Computed values

Ti2Si [I4/mcm], (001) surface
functional: GGA-PBEsol
surface energy σ: 2.5 J m-2

GdPt3Si [P4mm], (110) surface
functional: r2SCAN+rVV10
surface energy σ: 1.8 J m-2

orthorhombic La2CoO4, (110) face
functional: r²SCAN
surface energy σ: 1.0 J m-2

tetragonal Fe2CoAl [#129], (112) face
functional: r²SCAN
surface energy σ: 2.3 J m-2

cubic LiIn5S8 [#216], (210) face
functional: r²SCAN
surface energy σ: 0.5 J m-2

chalcopyrite CuGaTe2 [I-42d], (101) surface
functional: r²SCAN
surface energy σ: 0.4 J m-2

monoclinic ZnBe2Se3 [#9], (33-1) face
functional: r²SCAN
surface energy σ: 0.5 J m-2

HfW [Pm-3m], (100) surface
functional: r²SCAN
surface energy σ: 2.2 J m-2

monoclinic BaCuSiTe3 [#7], (100) face
functional: r²SCAN
surface energy σ: 0.3 J m-2

hexagonal ZrRh6Ge4 [#187], (21-31) face
functional: r²SCAN
surface energy σ: 1.8 J m-2

orthorhombic KLaTa2O7 [#38], (011) face
functional: r²SCAN
surface energy σ: 0.8 J m-2

monoclinic CuAlTeSe [#9], (010) face
functional: r2SCAN+rVV10
surface energy σ: 0.5 J m-2